Simulation summary

optPBE-vdW predicts that Hg3ZnSe3Te (R3m) has a bulk modulus of 40 GPa.